- Zr₂Ta₂WC₅ (space group Cm, monoclinic), Al at the Zr position (Al_{Zr}) (site 2 of 2), 1 in 6: r2SCAN meta-GGA substitutional energy 2.90 eV
- delafossite LaCuO₂ (space group R3̄m, rhombohedral), Na at the Cu position (Na_{Cu}), 1 in 8: r2SCAN meta-GGA substitutional energy -1.12 eV
- Pd2NiZn (space group Fm-3m), Au substituting for Pd, 1 in 16: WC (remark: doubtful: it includes the strain energy of another functional's geometry) substitutional energy 0.34 eV
- Sn₂Si₂Ge₃ (space group Cm, monoclinic), Sb at the Si position (Sb_{Si}) (site 2 of 4), 1 in 12: DFT (PBEsol) (remark: doubtful) substitutional energy 0.47 eV
- CaAg₂Zn₂ (space group I4/mmm, tetragonal), Au at the Ag position (Au_{Ag}), 1 in 10: rMS-RPBEl (remark: doubtful: it includes the strain energy of another functional's geometry) substitutional energy -0.66 eV
- zinc telluride, Sn at the Zn position (Sn_{Zn}), 1 in 16: SevenNet-l3i5 (machine-learned potential) substitutional energy 0.95 eV
- WMoO₄ (space group C2/m, monoclinic), In at the Mo position (In_{Mo}), 1 in 6: HSE06 hybrid DFT (remark: doubtful: the cell isn't fully relaxed) substitutional energy 2.30 eV
- fluorite-type platinum dialuminide, Ir at the Pt position (Ir_{Pt}), 1 in 8: SevenNet-0 (machine-learned potential) substitutional energy 0.55 eV
- Na2ThF6 (space group P321), Cl substituting for F (3-fold site), 1 in 18: rMS-RPBEl (remark: doubtful: it includes the strain energy of another functional's geometry) substitutional energy 2.31 eV
- SrCuO2 (space group Cmcm), Lu substituting for Sr, 1 in 8: r2SCAN+SOC (remark: doubtful: it includes the strain energy of another functional's geometry) substitutional energy -1.33 eV
- InGaAl2N4 (space group Amm2), O substituting for N (next to 2 Al and 2 Ga), 1 in 32: DFT-LDA (remark: doubtful: it includes the strain energy of another functional's geometry) substitutional energy -0.73 eV
- Sr2Zn2P3 (space group P-1), Pb substituting for P (4-fold site), 1 in 12: MACE-MPA-0+D3(BJ) (machine-learned potential) substitutional energy 2.39 eV
- ZnN₄H₈Cl₂ (space group C2/m, monoclinic), Se at the Cl position (Se_{Cl}), 1 in 6: r2SCAN meta-GGA substitutional energy 3.10 eV
- InGa₄Al₃As₈ (space group Pm, monoclinic), Sn at the Al position (Sn_{Al}) (site 1 of 3), 1 in 6: PBEsol+D3(BJ) (remark: doubtful: it includes the strain energy of another functional's geometry) substitutional energy 1.37 eV
- Sc₄Ir₂In (space group R3̄m, rhombohedral), Pd at the Ir position (Pd_{Ir}), 1 in 8: HSE06 hybrid DFT substitutional energy 0.38 eV
- Sb₄Te₃ (space group R3̄m, rhombohedral), Al at the Sb position (Al_{Sb}) (6-fold site), 1 in 16: mBEEF substitutional energy -0.54 eV